## Hf2TiSiO8 in Cmm2, #35
LDA+U results
calculated band-gap energy: 2.35 eV

## Sc3Pd2Ni in P4/mmm, #123
PBEsol results
volume per atom: 16.7 Å3/atom

## SrLa2SnO6 in R3, #146
r2SCAN results
ρ: 6.126 g/cm^3
mean NN distance: 2.179 angstrom
lattice parameter a: 6.011 angstrom
unit cell dimension c: 15.08 angstrom
Sr-site bond length averaged over the 6 nearest neighbours: 2.467 angstrom

## CsK2P in Fm-3m
LDA results
heat of formation: -0.26 eV/atom

## La2PtZnN in P4/mmm, #123
MS-B86bl results
heat of formation: -0.74 eV/atom

## Ga3AlP2Sb2 in Cmm2, #35, under uniaxial strain of +1.5% in the [001] direction
rVV10+SOC results
min. optical phonon freq. at Γ (imag. as negative): 63.43 cm⁻¹

## Sc6Sn2C in Fm-3m, #225
mBEEF results
volume per atom: 20.7 Å3/atom

## RbY2TlSe4 in P-6m2
HSE06+BSE results
binding energy of the lowest Q = 0 exciton: 0.372 eV
refractive index at 589 nm including excitonic effects: 2.858

## TiCuGaAl in Pmmm, #47
LDA results
volume per atom: 13.7 Å3/atom

## BaAgIBr2 in C2/m
r²SCAN+D4 results
volume per atom: 36.2 Å3/atom

## Cd3ZnSe4 in P3m1, on the lattice of Cd3ZnS4
evGW0@r²SCAN results
calculated band-gap energy: 2.06 eV

## TiRuFeGe in F-43m
AM05 results
remark: doubtful: the gap is so narrow that the bands may be crossed or inverted
calculated band-gap energy: 0.06 eV